Computed values

| Compound | System | Method | Remark | Stable charge with the Fermi level at the VBM of Si [e] | Stable charge with the Fermi level at the CBM of Si [e] |
|---|---|---|---|---|---|
| V_Si near the interface of HfO$_2$/SiO$_2$ on Si(110) | 2.8 Å into the Si from interface 1, the upper (110) face of Si against SiO2, at a site bonded to 4 Si | HISS | one site in one model; shallow levels aren't counted; includes a wider rearrangement of the stack | 2 | 0.00 |
| P on Si's site near the interface of SiO2 on Si(001) (model 3) | 7.7 Å into the Si from interface 1 | HISS | one site in one model; shallow levels aren't counted | 1 | 0.00 |